Within r2SCAN meta-GGA, LiMnO4 (Cmcm) is found to have a manganese 3d occupation number per atom of 4.7, an occupied Mn 3d band center relative to the valence band maximum of -4.37 eV, an oxygen 2p occupation number per atom of 4.6 and an occupied O 2p band center relative to the valence band maximum of -2.21 eV.
Pd3Si (I-4) was studied in r2SCAN meta-GGA, where its palladium 4d occupation number per atom equals 9.3, its EF-referenced center of mass of the occupied Pd 4d partial DOS equals -3.19 eV, its silicon 3p occupation number per atom equals 2.7 and its EF-referenced center of mass of the occupied Si 3p partial DOS equals -4.64 eV.
CsCrF4 (P-62m) was studied in r2SCAN+U, where its cesium 5p occupation number per atom equals 6.0, its occupied Cs 5p band center relative to the valence band maximum equals -6.10 eV, its chromium 3d occupation number per atom equals 3.9, its occupied Cr 3d band center relative to the valence band maximum equals -2.14 eV, its fluorine 2p occupation number per atom equals 5.7 and its occupied F 2p band center relative to the valence band maximum equals -3.55 eV.
Within r2SCAN+U+rVV10, Na2TlMnCl6 (R3) is found to have a thallium 6s occupation number per atom of 1.5, an occupied Tl 6s band center relative to the valence band maximum of -4.37 eV, a thallium 6p occupation number per atom of 1.1, a manganese 3d occupation number per atom of 5.2, an occupied Mn 3d band center relative to the valence band maximum of -3.32 eV and a chlorine 3p occupation number per atom of 5.6.